Computed values

| Compound | Space group | System | Functional | Remark | Result |
|---|---|---|---|---|---|
| C | Fd-3m | recoiling C atom, bonded to 4 C, 184-atom cell at 0 K, kicked about 3° off [100], 52° from pointing at a bonded neighbour, on a line that passes 0.2 Å from the C atom 3.5 Å ahead, one trajectory after a recoil of 32.6 eV | r2SCAN molecular dynamics | - | instantaneous KE of the primary recoil (t = 2.46 fs) 26.56 eV; instantaneous KE of the primary recoil (t = 3.47 fs) 22.58 eV; instantaneous KE of the primary recoil (t = 5.11 fs) 17.26 eV; instantaneous KE of the primary recoil (t = 7.64 fs) 12.95 eV; instantaneous KE of the primary recoil (t = 10.6 fs) 7.77 eV; instantaneous KE of the primary recoil (t = 16.59 fs) 1.19 eV |
| gaseous SiF2Cl | - | name: chlorodifluorosilyl radical | binary-encounter-Bethe (BEB) theory on Hartree-Fock orbitals with an ωB97M-V threshold | not checked against measurements | σ_ion (total, electron impact, 10 eV) 0.00917 Å²; σ_ion (total, electron impact, 12 eV) 0.164 Å²; σ_ion (total, electron impact, 15 eV) 0.562 Å²; σ_ion (total, electron impact, 20 eV) 1.71 Å²; σ_ion (total, electron impact, 30 eV) 4.00 Å²; σ_ion (total, electron impact, 50 eV) 6.19 Å² |
| HfO2 (Pca2₁) | - | coherent with the (011) plane of the polar phase at +1% biaxial strain, in its own most stable orientation | r2SCAN+rVV10 | - | effective coordination of Hf atoms 6.8; mean bond length around Hf 2.137 Å; effective coordination of O atoms 3.4; mean bond length around O 2.136 Å |
| amorphous indium gallium zinc oxide with an atomic ratio of In:Ga:Zn = 5:1:3 | - | metal with the most spin at an O vacancy (charge +1) | r2SCAN | not checked against measurements; a learned potential made the glass; this method's Ga and In couplings were 30 to 70% too small in two measured radicals; the isotropic part lacks core polarization; such forms are almost never the stable ones; some sites may ionize in a larger cell; some sites aren't minima in HSE06 | isotropic ⁶⁹Ga hyperfine coupling (mean over 4 sites where that is Ga) 983 MHz; isotropic ⁶⁹Ga hyperfine coupling (lowest of 4 sites where that is Ga) 578 MHz; isotropic ⁶⁹Ga hyperfine coupling (highest of 4 sites where that is Ga) 1294 MHz; scatter (1σ) of the isotropic ⁶⁹Ga hyperfine coupling (over 4 sites where that is Ga) 315 MHz |
| isolated Mg⁰–P⁰ atom pair | - | lowest state identified, spin-unrestricted SCF | scalar-relativistic r2SCAN | - | expectation value of the S² operator with the atoms 0.9 Å apart 0.76; expectation value of the S² operator with the atoms 1 Å apart 0.76; expectation value of the S² operator with the atoms 1.1 Å apart 0.76; expectation value of the S² operator with the atoms 1.2 Å apart 0.76; expectation value of the S² operator with the atoms 1.3 Å apart 0.76; expectation value of the S² operator with the atoms 1.4 Å apart 0.76 |
| the gas-phase reaction Zr(NMe2)3(NEtMe) → Zr(NMe2)3 + NEtMe | - | - | CCSD(T)//PBE0-D3(BJ) | not checked against measurements | bond strength as the dissociation enthalpy at T = 298 K 373.6 kJ/mol |
| A15 IrNb3 | - | cell and coordinates from the r²SCAN meta-GGA | LAK + Boltzmann transport with a constant relaxation time | the same calculation in r2SCAN missed its lab check on Hall coefficients for a constant mean free path; the mean Hall coefficient's sign depends on the scattering that is assumed | ordinary low-field Hall coefficient R_H at 295 K (negative for electrons) 0.319 ×10⁻¹⁰ m³/C |
| OH-terminated amorphous SiO2 (4.1 OH nm⁻²) | - | reaction O-H* + Si(NCO)4 → O-Si(NCO)3* + HNCO, 1.45 nm² periodic slab, gas held at 10 Pa | transition-state theory on HSE06-D3(BJ)//r2SCAN+rVV10 | not checked against measurements; one patch of a glass that a learned potential made; the slab has a lower form | E_a for desorption of the gaseous product (Arrhenius, 250 °C) 0.48 eV; decadic logarithm of the rate constant for release of the gaseous product from the surface in s⁻¹ at 250 °C 12.2 |
| amorphous Si3N4 with 4.3×10¹⁴ cm⁻² NH2 and 4.3×10¹⁴ cm⁻² NH | - | inhibitor layer of ethanol (bound by EtOH → C2H5O* + H*, opening a bond of the surface), surface cell area 1.16 nm² | rev-vdW-DF2//r2SCAN+rVV10 | r2SCAN+rVV10 missed its lab check on layers' densities and losses; one more molecule would fit; one patch of a glass that a learned potential made; sensitive to the site; the slab has a lower form; this layer may not form | reaction energy per additional molecule on increasing the coverage from 0.9 to 1.7 nm⁻² -1.32 eV; reaction energy per additional molecule on increasing the coverage from 1.7 to 2.6 nm⁻² -0.81 eV |
| dissociation of adsorbed AlHCl into adsorbed AlCl and H on the Al/Rh-terminated RhAl(110) surface | - | - | RPBE//rev-vdW-DF2 | this method puts whole depositions too far uphill; a bond is so stretched that an adsorbate may be little more than its pieces | energy of reaction with all species adsorbed separately -0.12 eV |
| amorphous indium gallium zinc oxide with an atomic ratio of In:Ga:Zn = 1:1:2 | - | O atom (neighbours Ga at 1.87 Å (which has 4 O), Zn at 1.96 Å (4 O), Zn at 1.99 Å (4 O), Zn at 2.12 Å (4 O); 3.94 Å from the defect) at an O vacancy (charge +2; the missing O was bonded to 2 In and 2 Zn; nearest metals In at 2.0 Å, Zn at 2.4 Å, In at 2.5 Å, Zn at 3.2 Å and Zn at 3.3 Å) | r2SCAN with a full core hole | such values missed their lab check; a learned potential made the glass; includes a lasting rearrangement of the glass | O K-edge absorption onset shift relative to the same atom without the defect 0.35 eV; ΔE_centroid (O K-edge XAS, relative to the same atom without the defect) -0.21 eV |
| isolated Na⁰–Ca⁰ atom pair | - | state: lowest found, energy reference: free atoms | scalar-relativistic CCSD(T) | not checked against measurements | E_int at R = 0.4 Å 1039.9 eV; E_int at R = 0.45 Å 763.8 eV; E_int at R = 0.5 Å 559.4 eV; E_int at R = 0.6 Å 316.4 eV; E_int at R = 0.7 Å 193.4 eV; E_int at R = 0.8 Å 127.1 eV |
| MoCl5* + H* → MoCl4* + HCl* on Mo(321) | - | - | RPBE//rev-vdW-DF2 | this method puts whole depositions too far uphill | energy of reaction with all species adsorbed separately 1.49 eV |
| vapor-phase ligand metathesis of Ti(CH3)Cl3 with AlH3 giving TiHCl3 and AlH2(CH3) | - | - | transition-state theory with Eckart tunneling on ωB97M-V//ωB97X-D3(BJ) | not checked against measurements; a lower saddle may exist; overstated, as the saddle lies below the reactants | log10 P_rxn (per collision, T = 100 °C, high-pressure limit) -5.0; log10 P_rxn (per collision, T = 200 °C, high-pressure limit) -4.9; log10 P_rxn (per collision, T = 300 °C, high-pressure limit) -4.8; log10 P_rxn (per collision, T = 400 °C, high-pressure limit) -4.7 |
| bare Ru(0001) | - | bis(diethylamino)silane adsorbed, 1.57 nm² cell, gas at 10 Pa | transition-state theory on optB88-vdW//r2SCAN+rVV10 | not checked against measurements | log10 of the fractional coverage of physisorbed or chemisorbed intact molecules in equilibrium with the gas at 250 °C, not counting reactions -1.6 |
| self-trapped-hole peroxide center with net charge +2 in amorphous In-Ga mixed oxide ([In]:[Ga] = 1:5) | - | on atoms within a few Å of an O site at the top of the valence band, originally bonded to Ga at 1.77 Å, Ga at 1.81 Å | r2SCAN | a learned potential made the glass; not checked against measurements, and a related check on crystals missed; a single hole may be bound too weakly; one site in one model; the holes would rather be in the valence band | correlation energy U including structural relaxation 0.07 eV |
| S substituting for Si at the coincidence interface of tetragonal MoSi2(110) with Ti-terminated TiN(111) | - | area per solute 0.71 nm², supercell with 4:9 surface cells, rotation angle 0.1°, in-plane strains in TiN of 0.9% and 0.6% | PBEsol | not checked against measurements; an idealized interface, with no sites tried inside the TiN | minimum segregation energy over all sites, relative to a substitutional site in bulk MoSi2 (negative if bound) -1.30 eV |
| the reaction CH3CH* → CH3* + CH* on Ni-terminated δ-Ni2Si(100) (axes b < a < c) | - | - | rev-vdW-DF2 | not checked against measurements | energy of reaction with all species adsorbed separately 0.30 eV |
| amorphous InGaZnO4 | - | Zn atom (bonded to 5 O; 3.16 Å from the defect) at interstitial H (charge -1; as H on metal; nearest metals Zn at 1.7 Å, Ga at 1.8 Å, Zn at 2.7 Å, Ga at 2.9 Å and Zn at 3.0 Å) | HSE06 on r2SCAN geometries | such values missed their lab check; a learned potential made the glass; usually not the lowest form at this charge | C_Q(⁶⁷Zn) 27.2 MHz |
| anatase TiO2 | I41/amd | Sr on Ti's site | HSE06 | the host's gap is unsure | (0/2−) defect level above the top of the valence band 1.62 eV; (0/2−) defect level below the bottom of the conduction band 2.06 eV |
| reactant complex of the gas-phase protolysis MnCp2 + N2H4 → Mn(NH2NH)Cp + CpH | - | sextet | r2SCAN-D4//ωB97X-D3(BJ) | not checked against measurements; a ground state's spin is unsure | H(298 K) − ΣH(free reactants, 298 K) -49.1 kJ/mol |
| one W atom on free-standing graphene with a divacancy whose 4 rim atoms are each terminated by one H | - | - | r2SCAN+rVV10 | this method missed its lab check | relative energy of the permeation transition state (reference: isolated atom) 0.15 eV; ΔE_TS for passing through the sheet (ref. bulk W) 8.51 eV; energy relative to an adatom on the pristine sheet at the transition state for passing through 0.74 eV |
| bare W(110) slab | - | C atom (bonded to 3 H and C; one of 2 alike) of intact adsorbed iPrOH, surface coverage 0.88 nm⁻² | PBEsol ΔSCF on r2SCAN+rVV10 geometries | its lab check passed, but had no case like this; the hole is probably overscreened in this small cell | BE(C 1s) relative to the Fermi edge with single-line experimental calibration 285.34 eV |
| gas-phase negative-ion formation process OsCl + e⁻ → Cl + Os⁻ | - | - | B2GP-PLYP-D3(BJ)//ωB97X-D3(BJ) | not checked against measurements; includes a large, rough spin-orbit shift | thermodynamic threshold energy at 0 K 2.64 eV |
| isolated Ca⁰–Br⁰ atom pair | - | lowest-energy electronic solution found, classical scattering integral over the repulsive part of the pair potential, Ca impact on Br at rest, energy as E_lab | scalar-relativistic r2SCAN | not checked against measurements | nuclear stopping power per unit atomic number density at 150 eV 282 eV Å²; nuclear stopping power per unit atomic number density at 450 eV 492 eV Å²; nuclear stopping power per unit atomic number density at 1502 eV 791 eV Å²; nuclear stopping power per unit atomic number density at 4505 eV 1160 eV Å² |
| AlCl3 on the unhydroxylated, clean rutile SnO2(110) slab | - | molecularly adsorbed at 0.78 per nm² | HSE06-D3//r2SCAN+rVV10 | not checked against measurements; partly dissociated, with a bond stretched by over 18%; depends on the slab's thickness | E(adsorbate/surface) − E(surface) − ½E(Al2Cl6) -2.87 eV |
| ionizing electron–GaH3(AsH3) collision producing GaH3 + AsH3⁺ + 2e in the gas phase | - | - | ωB97M-V//ωB97X-D3(BJ) | not checked against measurements | thermodynamic threshold energy at 0 K 10.04 eV |
| gas-phase protolysis NiCp2 + HCl → NiCpCl + CpH | - | - | ωB97X-D3(BJ) | - | transition-state entropy relative to the separated reactants at 298 K and 1 bar for the triplet pathway -122.5 J/(mol K); change in zero-point energy on going from the free reactants to the triplet transition state -2.7 kJ/mol |
| wurtzite-structure Al0.83Sc0.17N with 16.7% of its cation sites occupied by In | - | 0 GPa, one Al32Sc8In8N48 quasirandom supercell, lowest of the unconstrained ferroelectric switching paths found, 48 formula units | LDA | not checked against measurements | ferroelectric switching energy barrier 83.6 meV per formula unit |
| gas-phase reaction Al(N(CH3)2)2Br → AlH(N(CH3)2)Br + CH3NCH2 | - | - | ωB97M-V//PBE0-D3(BJ) | this method missed its lab check on main-group barriers | ΔH‡ at 298 K for one step 175.8 kJ/mol |
| amorphous indium gallium zinc oxide with an atomic ratio of In:Ga:Zn = 2:1:1 | - | O atom (neighbours Zn at 1.96 Å (which has 4 O), In at 2.09 Å (6 O), In at 2.10 Å (6 O)), pristine structure from quench run 2 | r2SCAN ΔSCF | not checked against measurements; a learned potential made the glass | O 1s core-level shift (CLS) from the mean O binding energy in the pristine film -0.66 eV |
| aqueous oxidation of the Si-Si bond of Si(OH)3-SiH3 (a cluster model of silicon) by H2O2 with H3O⁺ | - | 3 extra explicit H2O, preassociated etchant at 1 mol/L, multistep oxidation | LC-ωPBE-D3(BJ)/SMD//B3LYP-D4 | this method missed its lab check | ΔG_RC relative to isolated reactants (T = 25 °C) 17.1 kJ/mol; ΔG(separated reactants → TS1) for Si-O formation with 2 H transfers at 25 °C 65.3 kJ/mol; ΔG_IM relative to the sum of the isolated reactants (adduct intermediate, T = 25 °C) 62.0 kJ/mol; Gibbs free energy change from the free reactants to the second transition state (Si–O bond forms as the Si–Si and O–O bonds break, with 2 hydrogen transfers) at 25 °C 107.2 kJ/mol; free energy of the product complex with respect to the isolated reactants at 25 °C -533.3 kJ/mol |